{"formula": "InP (indium monophosphide)", "case": "molybdenum substitutional on indium", "xc": "HSE06", "r_min(Mo–P), charge state q = 0 [Å]": 2.38, "displacement of Mo from the lattice site in charge state 0 [Å]": 0.04}
{"formula": "ordered InAs0.25P0.75", "sg": "P-43m", "case": "molybdenum at an interstitial site, an ordered alloy", "xc": "HSE06", "r_min(Mo–P), charge state q = +4 [Å]": 2.40, "r_min(Mo–P), charge state q = +2 [Å]": 2.71, "r_min(Mo–P), charge state q = +1 [Å]": 2.77, "r_min(Mo–P), charge state q = 0 [Å]": 2.46}
{"formula": "cubic aluminum monophosphide", "case": "molybdenum substitutional on aluminum", "xc": "r2SCAN", "r_min(Mo–P), charge state q = +1 [Å]": 2.39, "displacement of Mo from the lattice site in charge state +1 [Å]": 0.06}